## BaMgSi (barium magnesium silicide) in Pnma, temperature: 60
hybrid DFT (HSE06) results
BTE-calculated κ_latt in the direction of easiest heat flow at 60 K (DFT-HSE06): 33.64 W/(m K)
average lattice thermal conductivity without isotope scattering at 60 K from the Boltzmann transport equation using HSE06: 30.09 W/(m K)
fractional four-phonon scattering rate Γ_4/Γ_tot of heat-carrying phonons at 60 K from the HSE06 Boltzmann transport equation (BTE): 1.5 %
phonon mean free path at 50% cumulative lattice thermal conductivity at 60 K (BTE, HSE06): 674.3 nm
lattice contribution to the a-axis thermal conductivity at 60 K (HSE06 + BTE): 31.69 W/(m K)
lattice thermal conductivity κ_b at 60 K from HSE06 BTE calculations: 33.64 W/(m K)